Formula & experiment & Theory & Mean linear thermal expansion at 300 K by PBEsol [10⁻⁶/K] & Mean linear thermal expansion from 300 to 1000 K by PBEsol [10⁻⁶/K] & Mean Grüneisen parameter at 300 K by PBEsol \\
\hline
orthorhombic lanthanum orthotantalate & LaTaO4 (layered perovskite): linear thermal expansion coefficient = 5.33 10⁻⁶/K (dilatometry) & PBEsol, quasi-harmonic to first order & 4.0 & 5.0 & 0.56 \\